Task: estimate the hybrid DFT (HSE06) result for a •N≡Ga2Al dangling bond with the N replaced by Se, near the interface of Si₃N₄ on polar-face Al₀.₂₅Ga₀.₇₅N (distance from interface 2 1.1 Å, within Al₀.₂₅Ga₀.₇₅N, (000-1) N-face in contact with Si₃N₄) (remark: one site in one model; a metastable level; the carrier is trapped on other atoms nearby; this method missed its lab check).
Answer: (-1/-2) charge transition level above the VBM of Al₀.₂₅Ga₀.₇₅N 3.61 eV

Task: estimate the HISS result for N vacancy close to the Al₀.₂₅Ga₀.₇₅N(0001)/Al₂O₃ interface (distance from interface 1 1.5 Å, within Al₀.₂₅Ga₀.₇₅N, (0001) Ga-face in contact with Al₂O₃) (remark: one site in one model; a metastable level in HSE06; the defect moves or rebonds away from this site; includes a wider rearrangement of the stack; an unsure charge correction; the same calculation in HSE06 missed its lab check).
Answer: (+3/+2) charge transition level above the VBM of Al₀.₂₅Ga₀.₇₅N 3.59 eV and (+2/+1) charge transition level above the VBM of Al₀.₂₅Ga₀.₇₅N 2.15 eV